DFT results

crystal  space group  system  method  remark  result  experiment
Mn6Co5Ni  Immm  (001) surface, thickness t = 18.0 Å  DFT (r2SCAN)  -  surface formation energy 2.43 J m⁻²  -
Ga3AlAs4  Pmm2  Si(Ga) (site 2 of 2), 1-in-12 replacement  DFT (LDA)  doubtful  ΔE_sub 1.50 eV  -
Mg5Si3  Fmmm  -  DFT (r2SCAN)  -  cell parameter a 9.527 angstrom; unit-cell parameter b 9.547 angstrom; lattice parameter c 13.59 angstrom  -
Zr5Ti3N8  P4/mmm  P(N) (site 2 of 5), dopant: P, 12.5%  AM05  -  DOS near EF (about ±0.4 eV) 0.432 states/eV per atom  -
MgY2HfO6  P21/c  (010) surface, thickness t = 11.3 Å  HISS  doubtful: it includes the strain energy of another functional's geometry  surface formation energy 1.53 J m⁻²  -
BaAu3Ge  I4mm  (100) surface, thickness t = 9.5 Å  r²SCAN+SOC  -  DOS near EF (about ±0.2 eV) 0.456 states/eV per atom  -
Pb3O4 (red lead)  P42/mbc  In(Pb) (6-fold site), 1-in-12 replacement  hybrid DFT (HSE06)  -  theoretical maximum bandgap in the neighbourhood of the Fermi energy 2.025 eV; theoretical energy of the lowest unoccupied state relative to the highest occupied state 0.000 eV  Pb3O4 (P42/mbc): band gap = 2.1 eV (n-type)
Pd2Te2SeS  -  Br(Se) in a sheet, 1-in-4 replacement  r²SCAN+D3(BJ)  -  DOS near EF (about ±0.4 eV) 0.426 states/eV per atom  -
In4GeS3  Pmmn  (001) surface, thickness t = 8.5 Å  DFT (r2SCAN)  -  workfunction 4.45 eV  -
ScPdGa5  P4/mmm  -  OFR2  -  DOS near EF (about ±0.4 eV) 0.335 states/eV per atom  -
Ta10Nb  C2/m  (001) surface, 14.2 Å film  SG4  -  DOS near EF (about ±0.2 eV) 1.188 states/eV per atom  -
Ru3Pt2Ni  P3m1  -  DFT (r2SCAN)  -  lowest ω_opt(Γ) (< 0 if imaginary) 58.76 cm^-1  -
WMn2Pt9  P4/mmm  -  DFT (r2SCAN)  -  cell parameter a 3.927 angstrom; lattice parameter c 11.79 angstrom  -
YRu2Ga2C  P4/mmm  neutral Ga vacancy, 24-atom cell  DFT (r2SCAN)  -  DOS near EF (about ±0.4 eV) 0.388 states/eV per atom  -
G-phase Ti6Ni7Al16  -  neutral Ni(Ti), 29 atoms per supercell  BLYP  -  DOS near EF (about ±0.4 eV) 0.511 states/eV per atom  -
2H-barium nickelate  P63/mmc  (11-20) surface, thickness t = 5.6 Å  optB88-vdW  -  theoretical direct gap Eg,dir 1.134 eV  -
SrCu3  -  (11-20)-cut slab, approximately 10 Å thick, with Zn on the outermost Cu sites  hybrid DFT (HSE06)  -  workfunction 3.28 eV  -
pyrite-type magnesium peroxide  -  Pb(Mg), 1-in-16 replacement  DFT (r2SCAN)  -  cell parameter a 4.900 angstrom; mean dopant-site bond length (CN = 6) 2.433 angstrom; relative change in mean atomic volume 4.120 %  -
GaAl3N3P  Pm  Cd(Ga), 1-in-4 replacement  mBJ  doubtful  total spin magnetic moment of the cell 0.500 Bohr magnetons; highest spin moment of any atom 0.092 Bohr magnetons  -
WRu2Zn  P4/mmm  (110) surface, thickness t = 8.6 Å  HISS  doubtful: it includes the strain energy of another functional's geometry  surface formation energy 2.85 J m⁻²  -
Hf3O  P6322  -  DFT (r2SCAN)  -  DOS near EF (about ±0.4 eV) 0.505 states/eV per atom  -
HfSnS2Te2  Cm  Sb substituting for Te (site 3 of 3), 1 in 12  hybrid DFT (HSE06)  doubtful: the average over energy may be far from the value at the Fermi level itself, and can even change the other way  DOS near EF (about ±0.4 eV) 0.161 states/eV per atom  -
Bi2O3 (bismuth oxide)  Pbcn  (010) surface, thickness t = 7.8 Å  DFT (PBEsol)  -  electron affinity 2.40 eV  -
Al2TeSe4  I4/m  (100) surface, thickness t = 11.2 Å  DFT (r2SCAN)  -  surface formation energy 0.24 J m⁻²  -